1. silanol-terminated SiO2 (α-cristobalite, (101) face) with 4.9 single ≡Si–OH sites per nm², C atom (in C7H9MgO3; bonded to H and 2 C; C-C 1.37 to 1.44 Å) of the adsorbed product of the step O-Mg(EtCp)* + O3 → O-Mg(EtCpO3)* (earlier: Mg(EtCp)2 binds at O-H and loses EtCp as EtCpH), at a coverage of 0.61/nm²: HSE06 ΔSCF on r2SCAN+rVV10 geometries (remark: not checked against measurements; the product may have lower forms) core-level C 1s binding-energy shift (relative to C bonded to H, 2 C and Mg in gaseous Mg(EtCp)2, C-C 1.42 Å, C-Mg 2.32 Å) 0.51 eV
2. amorphous HfO2 with 6.7 OH per nm², C atom (bonded to O and 3 C) of intact adsorbed tBuOH, coverage 0.84 per nm²: r2SCAN ΔSCF on r2SCAN+rVV10 geometries (remark: not checked against measurements; one small patch, and a learned potential made the glass) core-level C 1s binding-energy shift (relative to C bonded to O and 3 C in gaseous tBuOH) -0.32 eV, initial-state part of the C 1s shift (relative to C bonded to O and 3 C in gaseous tBuOH) 0.84 eV, final-state (screening) part of the C 1s shift (relative to C bonded to O and 3 C in gaseous tBuOH) -1.16 eV
3. NH2- and NH-covered beta-phase Si3N4(0001) (6.0 and 6.0 per nm², respectively), C atom (in a molecule with no bond to the surface; bonded to 3 H and C; one of 4 alike) of intact adsorbed Hf(NEtMe)4, at a coverage of 0.67/nm²: r2SCAN ΔSCF on r2SCAN+rVV10 geometries (remark: not checked against measurements) ΔBE(C 1s) vs. C bonded to 3 H and 1 C in Hf(NEtMe)4(g) -0.49 eV, initial-state term of the C 1s core-level shift versus C with 3 H and C neighbours in Hf(NEtMe)4 vapour 0.07 eV, final-state (screening) contribution to the C 1s core-level shift relative to C bonded to 3 H and C in gaseous Hf(NEtMe)4 -0.56 eV
4. Ru(0001) surface with a 1/4 ML p(2×2) oxygen adlayer in hcp hollow sites, C atom (bonded to 3 H and C; one of 2 alike) of intact adsorbed Hf(MeCp)2Me(OMe), at a coverage of 0.57/nm²: r2SCAN ΔSCF on r2SCAN+rVV10 geometries (remark: not checked against measurements; at best metastable, as a reacted form is lower) core-level C 1s binding-energy shift (relative to C bonded to 3 H and C in gaseous Hf(MeCp)2Me(OMe), after adding the adsorbate-free surface's work function) -0.80 eV, initial-state part of the C 1s shift (relative to C bonded to 3 H and C in gaseous Hf(MeCp)2Me(OMe), after adding the adsorbate-free surface's work function) 1.60 eV, final-state (screening) part of the C 1s shift (relative to C bonded to 3 H and C in gaseous Hf(MeCp)2Me(OMe), after adding the adsorbate-free surface's work function) -2.40 eV